DFT results

detailed balance with unit sticking on r2SCAN+rVV10//rev-vdW-DF2 predicts that SiCl3CH3 adsorbed on Si-terminated ZrSi2(021) (axes c < a < b) (remark: the same calculation in rev-vdW-DF2 missed its lab check on binding energies) has a log10 of the desorption rate constant in s⁻¹ (200 °C) of 12.2, a log10 of the desorption rate constant in s⁻¹ (300 °C) of 12.8 and a log10 of the desorption rate constant in s⁻¹ (400 °C) of 13.2.
HSE06-D3(BJ)//r2SCAN+rVV10 predicts that the reaction [C2H3O2]* + Ru(chd)(CO)3 → [C2H3O2]Ru(chd)(CO)2* + CO (Ru(chd)(CO)3 = tricarbonyl(1,3-cyclohexadiene)ruthenium) at a full inhibitor layer of acetic acid (bound by AcOH + NH2* → C2H3O2* + NH3; 4.3 per nm²), less one molecule per cell, on amorphous Si3N4 film surface with NH2 and NH site densities of 4.3 and 4.3 nm⁻², respectively (slab cell with a surface area of 1.16 nm²) (remark: not checked against measurements; its edge-sharing tetrahedra may be unusually reactive; one patch of a glass that a learned potential made; the slab has a lower form) has a reaction energy (from the separated reactants to the adsorbed products) of 0.65 eV.
PBE0-D3(BJ)//ωB97X-D3(BJ) predicts that the gas-phase ion-pair formation e⁻ + SiH3(OSiMe3) → SiH3⁻ + OSiMe3⁺ (rearranged) + e⁻ (remark: not checked against measurements) has a thermochemical threshold energy at 0 K of 9.95 eV.
ωB97M-V/SMD//B3LYP-D4 gives the aqueous etch step in which H2O, aided by ethylenediamine (en), breaks the Ge-Si bond of the SiGe model cluster GeH2(SiH3)-SiH3 (3 more waters included explicitly, 1 mol dm⁻³ etchant, proceeds directly with no adduct) (remark: this method missed its lab check; the change with temperature is unreliable; rough, as its top isn't a saddle; ωB97M-V's barriers for Ge and SiGe are far above those from measured etch rates) a Gibbs energy barrier at 80 °C (largest rise from the reactants or any minimum reached first) of 151.2 kJ/mol and a log10 of the Eyring rate per bond in s⁻¹ (80 °C, 1 mol/L of etchant) of -9.5.
rev-vdW-DF2 gives substitutional In at the Co site 4.1 Å below the Al/Co-terminated CoAl(110) surface a height of In above the clean surface's top atoms of -4.03 Å, a displacement of In from the lattice site of 0.11 Å, a distance from In to the nearest Al of 2.60 Å, a distance from In to the nearest Co of 2.77 Å, a Bader charge of In of -0.84 e and a largest displacement of a host atom of 0.29 Å.
r2SCAN-D4//ωB97X-D3(BJ) predicts that gaseous InEt2 (name: diethylindium) (remark: not checked against measurements) has a vertical ionization energy of 6.60 eV, an adiabatic ionization energy of 5.73 eV, a vertical electron affinity of 0.75 eV, an adiabatic electron affinity of 1.20 eV and an anion vertical detachment energy of 1.37 eV.
HSE06 on r2SCAN geometries predicts that a Ga atom (neighbours O at 1.83, 1.83 and 1.83 Å; nearest metal In at 3.06 Å; 2.01 Å from the defect) at an O vacancy (charge +1; the missing O was bonded to 1 In, 2 Ga and 1 Zn; nearest metals In at 2.0 Å, Ga at 2.0 Å, Zn at 2.5 Å, Ga at 2.5 Å and Ga at 3.5 Å) in amorphous In-Ga-Zn oxide (In:Ga:Zn = 3:2:1) (remark: not checked against measurements; a learned potential made the glass; this method's Ga and In couplings were 30 to 70% too small in two measured radicals; the isotropic part lacks core polarization; this form is never the stable one in HSE06) has an isotropic ⁶⁹Ga hyperfine coupling of 630 MHz, a principal ⁶⁹Ga hyperfine value (smallest in size) of 578 MHz, a principal ⁶⁹Ga hyperfine value (middle in size) of 581 MHz and a principal ⁶⁹Ga hyperfine value (largest in size) of 730 MHz.
r²SCAN gives a Si dangling bond (backed by two Si and one O) near the interface of SiO2 on Si(001) under 1.5% biaxial tension (0.7 Å into the Si from interface 2, total charge 0, reaction: Si• + H2 → Si-H + H) (remark: one path at one site in one model; the released atom ends up bonded, not free; the same calculation in HSE06 missed its lab check) an energy of the initial state relative to the neutral dangling bond alone and H2 in the gas of 0.49 eV, an energy of the transition state relative to the neutral dangling bond alone and H2 in the gas of 0.96 eV, an energy of the final state relative to the neutral dangling bond alone and H2 in the gas of 0.40 eV and a reaction energy from separated reactants to separated products of 1.27 eV.
ωB97M-V//ωB97X-D3(BJ) gives the abstraction reaction WBr5 + H → WBr4 + HBr in the gas phase (remark: this method missed its lab check on transition metals' reaction enthalpies; strong spin-orbit coupling is left out) a reaction enthalpy at 298 K of -198.2 kJ/mol, a Gibbs energy of reaction at 100 °C and 1 bar of -211.0 kJ/mol, a Gibbs energy of reaction at 200 °C and 1 bar of -213.7 kJ/mol, a Gibbs energy of reaction at 300 °C and 1 bar of -216.1 kJ/mol and a Gibbs energy of reaction at 400 °C and 1 bar of -218.1 kJ/mol.
r2SCAN+rVV10 predicts that GaN (wurtzite), B content 8.33% of cation sites (biaxially strained (+1%) (0001) film, single Ga44B4N48 SQS, coherent polarization reversal through the layered hexagonal phase) (remark: this method missed its lab check; real films switch at far lower fields) has an intrinsic coercive field from the path's steepest slope (forward) of 37.9 MV/cm and an intrinsic coercive field from the path's steepest slope (backward) of 38.4 MV/cm.
r²SCAN gives Ti substituting for Si at the (110) twin boundary in MnP-type NiSi (substituting on the most open Si site, one solute atom per 0.68 nm²) (remark: not checked against measurements) a segregation energy from a substitutional site in bulk NiSi (negative if bound) of -0.05 eV.
optB88-vdW//rev-vdW-DF2 predicts that C2H2 adsorbed on the Ru (10-11) facet (remark: the same calculation in rev-vdW-DF2 missed its lab check on binding energies) has a harmonic free energy of adsorption at 10 Pa (200 °C) of -1.96 eV, a harmonic free energy of adsorption at 10 Pa (300 °C) of -1.71 eV and a harmonic free energy of adsorption at 10 Pa (400 °C) of -1.46 eV.